First-principles data

Ta3Rh5 (space group Cmmm, #65), ε_biax = +2.4% in the (010) plane, all other strains zero; PET-OMat-S (machine-learned potential); E_strain 26.98 meV atom⁻¹; direction-averaged in-plane stress σip (positive for tension) 11.05 GPa